Calculated properties

With LAK + Boltzmann transport with a constant mean free path, we obtain for intermetallic CaCu9Cd2 (P4/mbm) (relaxed using the r2SCAN functional) (remark: the same calculation in r2SCAN missed its lab check) an apparent carrier concentration from the magnitude of the mean Hall coefficient at 295 K of 4.23 ×10²² cm⁻³ and a 295 K Hall mobility per nm of MFP of 1.31 cm²/(V s).